DFT results

Formula, Symmetry, Case, Method, E_vac − EF [eV]
monoclinic Co-Ni-Pt compound Co3NiPt5, "C2, no. 5", (2 0 1) facet, DFT (r2SCAN), 5.16
cubic Ni20InSn2B6 (nickel indium tin boride), "Fm-3m, no. 225", "(1 0 0) facet, ISPIN = 1", DFT (r2SCAN), 4.71